When monoclinic PdSi2 (C2/m, No. 12) is calculated with DFT-r2SCAN, the formation enthalpy is -0.12 eV per atom.
When trigonal Mg4BC (P-3m1, No. 164) (P-3m1 order with 100% unlike pairs) is calculated with PET-OMat-S (machine-learned potential), the formation enthalpy is 0.08 eV per atom.
We ran DFT-HSE06 on orthorhombic Pb4SSe2Te (F222, No. 22) and found that its formation enthalpy is -0.52 eV per atom.
When trigonal TlGeP (P3m1, No. 156) is calculated with DFT-PBEsol, the formation enthalpy is 0.15 eV per atom.